Computed values

According to DFT (PBEsol), CaCu2O4 (I41/a) (carriers: electrons, per-atom: 0.05) has a superconducting transition temperature at a doping of 0.05 electrons per atom of 0.0 K, a T_c (anisotropic, 0.05 e⁻/atom doping) of 0.0 K, a λ at an electron doping of 0.05 e/atom of 0.11 and an ω_log at an electron doping of 0.05 e/atom of 33.1 meV.
According to DFT (PBEsol), ZnGaON (Pca21) (carriers: electrons, per-atom: 0.05) has a superconducting transition temperature at a doping of 0.05 electrons per atom of 0.0 K, a T_c (anisotropic, 0.05 e⁻/atom doping) of 0.0 K, a λ at an electron doping of 0.05 e/atom of 0.18 and an ω_log at an electron doping of 0.05 e/atom of 37.7 meV.